At the r2SCAN level, the (100) surface of ZrTi2N [No. 65] (outermost layer ZrTi2N, subsurface ZrTi2N) shows a tensile surface stress averaged over directions of 2.5 N/m.
According to r2SCAN+rVV10 with HSE06 band edges, a W-on-S antisite defect (WS) in 2H-WS2 [No. 194] (in the growth that favours it most) has a formation energy with Fermi level in mid gap of 5.05 eV.
At the r2SCAN level, the (001) surface of La2O2(SO4) [No. 15] (outermost layer La, subsurface O) shows a surface energy of 0.86 J/m2.
According to r2SCAN, the (101) surface of Tb3Al2 [P42/mnm] (ending in Tb over Al) has a tensile surface stress averaged over directions of 1.0 N/m.